Computed values

NaLiHg2As2 (P-3m1) by r2SCAN -> magnetic moment per atom 0.0 μ_B/atom
Li6SrCa2O6 (R-3) by r2SCAN -> magnetic moment per atom 0.0 μ_B/atom
Ca2 Cd2 Sr1 (P4/mbm, No. 127) by r2SCAN -> magnetic moment per atom 0.0 μ_B/atom
Ca2 Pt1 (Fm-3m, No. 225) by r2SCAN -> magnetic moment per atom 0.0 μ_B/atom
As1 F3 (Pna21, No. 33) by r2SCAN -> magnetic moment per atom 0.0 μ_B/atom
CsBrF2 (R-3m) by r2SCAN+rVV10 -> magnetic moment per atom 0.0 μ_B/atom
As1 Ir1 La2 (Fm-3m, No. 225) by r2SCAN+rVV10 -> magnetic moment per atom 0.0 μ_B/atom
SrAl2Si (Cmcm) by r2SCAN+rVV10 -> magnetic moment per atom 0.0 μ_B/atom
Al1 Pd1 Zn2 (F-43m, No. 216) by PBEsol -> magnetic moment per atom 0.0 μ_B/atom
Hf1 N1 W2 (I4/mmm, No. 139) by r2SCAN -> magnetic moment per atom 0.0 μ_B/atom
Ba3 Ge5 (Cmcm, No. 63) by r2SCAN -> magnetic moment per atom 0.0 μ_B/atom
Ga1 Ni4 Sc1 (F-43m, No. 216) by r2SCAN -> magnetic moment per atom 0.0 μ_B/atom
TlBa2TaO6 (Fm-3m) by HSE06 -> magnetic moment per atom 0.0 μ_B/atom
Ge1 S1 Se1 Sr1 (P21, No. 4) by r2SCAN+rVV10 -> magnetic moment per atom 0.0 μ_B/atom
Li5 O5 Sb1 (C2/m, No. 12) by r2SCAN -> magnetic moment per atom 0.0 μ_B/atom
Ge2 Sb1 Se6 Tl1 (P1, No. 1) by r2SCAN+rVV10 -> magnetic moment per atom 0.0 μ_B/atom